First-principles data

bare Cu(111) surface relative to amorphous Al2O3 with 7.2 OH nm⁻², initial uptake of bis(cyclopentadienyl)dimethylhafnium with no inhibitor, precursor partial pressure 10 Pa
functional: transition-state theory on r2SCAN+rVV10 (no better than guessing on published processes)
remark: this method missed its lab check on sticking probabilities; first steps on ideal surfaces, not a film's selectivity; one patch of a glass that a learned potential made; the limits are for a further step that takes 1 s or no time; the slab has a lower form; this approach missed its lab check on selectivity; uptake on Cu(111) may be too high
lower bound on the orders of magnitude by which uptake is faster on Cu(111) than on Al2O3 at 150 °C: -6.3
lower bound on the orders of magnitude by which uptake is faster on Cu(111) than on Al2O3 at 250 °C: -5.7
lower bound on the orders of magnitude by which uptake is faster on Cu(111) than on Al2O3 at 350 °C: -4.6
upper limit of the log10 uptake-rate ratio Cu(111)/Al2O3 at 150 °C: -2.3
upper limit of the log10 uptake-rate ratio Cu(111)/Al2O3 at 250 °C: -2.7